A P dopant on an Al site in alpha-Al2O3 (R-3c, #167) (charge +1, spin 1/2, about C3 symmetry, nucleus: Al with 6 O at 1.83 to 1.97 Å, 3.67 Å from the atom with the most spin, mean of 3 alike) was studied in PBEsol on HSE06 geometries (remark: this charge is never the stable one), where its quadrupole coupling eQVzz/h of ²⁷Al equals -2.61 MHz and its net spin on the atom (in its Voronoi cell) equals 0.004 electrons.

Within DD-PBE0 on HSE06 geometries, a N-on-Al antisite defect in wurtzite AlN (charge -3, spin 1/2, about C1 symmetry, nucleus: Al with 4 N at 1.81 to 1.90 Å, 2.89 Å from the atom with the most spin) (remark: the sign means little, as η is near 1) is found to have a quadrupole coupling eQVzz/h of ²⁷Al of 4.38 MHz.